{"formula": "MgRuO4", "sg": "P2/c", "xc": "r2SCAN+rVV10", "largest atomic moment [μB]": 0.85, "magnetisation [T]": 0.00, "lead of parallel spins over the best other order [meV per magnetic atom]": -50}
{"formula": "Magnéli phase V9O17", "xc": "r2SCAN+U", "theoretical least direct gap [eV]": 0.31}
{"formula": "LuFeCo2", "sg": "R-3m", "xc": "DFT (r2SCAN)", "largest atomic moment [μB]": 2.82, "magnetisation [T]": 1.01, "size of the spin polarisation at Fermi level [%]": 64, "lead of parallel spins over the best other order [meV per magnetic atom]": 99}
{"formula": "Cu4Zn", "sg": "I4/m", "xc": "DFT (r2SCAN)", "bulk modulus [GPa]": 152}
{"formula": "Ni8Si2P", "sg": "C2/m", "xc": "DFT (r2SCAN)", "shear modulus [GPa]": 56, "Young's modulus [GPa]": 153}
{"formula": "LiNbF6 (lithium hexafluoroniobate)", "sg": "R-3", "xc": "r2SCAN+rVV10, averaged at 300 K", "mean hole mass [mₑ]": 15.83}
{"formula": "NaCuO2 (sodium cuprate(III))", "sg": "C2/m", "xc": "DFT (r2SCAN)", "net moment [μB/atom]": 0.00}
{"formula": "Cu3TaS4 (copper tantalum sulfide)", "sg": "I-42m", "xc": "DFT (r2SCAN)", "net moment [μB/atom]": 0.00}
{"formula": "rhombohedral LaAlO3", "sg": "R-3c", "case": "interstitial Ni", "xc": "r2SCAN, against HSE06's band edges", "defect's donor level, below the conduction-band bottom [eV]": 0.80, "defect's deepest level, from the nearer band edge [eV]": 2.55}
{"formula": "ScTi8Nb8Sb7O48", "sg": "P1", "xc": "r2SCANh", "energy of formation [eV/atom]": -2.72}
{"formula": "HfZr4N4", "sg": "I4/m", "xc": "DFT (r2SCAN)", "shear modulus [GPa]": 123, "Young's modulus [GPa]": 312}
{"formula": "Sc5Ge4", "sg": "Pnma", "xc": "r2SCAN+rVV10", "density [g/cm³]": 4.85, "energy above competing phases [meV/atom]": -7, "cohesive energy [eV/atom]": 5.10, "states at Fermi level [per eV per atom]": 0.45}